[DFT (PBE)] Al3In2GaSe6, nanosheet (remark: doubtful: the cell and its end members may not have kept one structure): mixing energy relative to isostructural In5GaSe6 and Al5GaSe6 sheets = -16.09 meV atom⁻¹
[PET-MAD-S 1.6 (machine-learned potential)] Al4InGaSe6, nanosheet: mixing energy relative to isostructural In5GaSe6 and Al5GaSe6 sheets = -1.468 meV atom⁻¹
[DFT (PBEsol)] AlIn4GaSe6, nanosheet (remark: doubtful: it includes the strain energy of another functional's geometry): mixing energy relative to isostructural In5GaSe6 and Al5GaSe6 sheets = -0.736 meV atom⁻¹
[PET-MAD-S 1.6 (machine-learned potential)] Al2In3GaSe6, nanosheet: mixing energy relative to isostructural In5GaSe6 and Al5GaSe6 sheets = -2.207 meV atom⁻¹